DFT results

crystal; symmetry; functional; result
C10H15As5Cu2FeI2; P-1; r2SCAN+rVV10; "nearest neighbours (C–H) 1.09 Å; nearest neighbours (C–C) 1.43 Å; nearest neighbours (Fe–C) 2.09 Å; nearest neighbours (As–As) 2.35 Å; nearest neighbours (Cu–As) 2.42 Å; nearest neighbours (Cu–I) 2.69 Å"
Al₄Au₃AgY₂; P4̄m2; r2SCAN; "nearest neighbours (Au–Al) 2.46 Å; nearest neighbours (Ag–Al) 2.57 Å; nearest neighbours (Y–Au) 3.27 Å"
La2Pt3Ga4Sn; P-4m2; r2SCAN; "nearest neighbours (Pt–Ga) 2.45 Å; nearest neighbours (Ga–Sn) 2.70 Å; nearest neighbours (La–Ga) 3.32 Å"
Au₂AgPd; P4/mmm; r2SCAN; "nearest neighbours (Pd–Au) 2.82 Å; nearest neighbours (Ag–Ag) 2.90 Å"
Sn₂Pd₃Ca; Pnma; r2SCAN; "nearest neighbours (Pd–Sn) 2.65 Å; nearest neighbours (Ca–Pd) 2.99 Å"
PtNa₃F₇; Cm; r2SCAN; "nearest neighbours (Pt–F) 1.94 Å; nearest neighbours (Na–F) 2.09 Å"
Sn₂Zr₂Hf; P4/mbm; r2SCAN; "nearest neighbours (Zr–Sn) 2.88 Å; nearest neighbours (Hf–Sn) 2.96 Å"
Fe₄LuGe₂; P4₂/mnm; r2SCAN; "nearest neighbours (Fe–Ge) 2.42 Å; nearest neighbours (Lu–Ge) 2.92 Å"